Computed values

Mg₅Ag₄Ga₂ (No. 55)
functional: DFT (r2SCAN)
total magnetic moment per atom: 0.00 μB/atom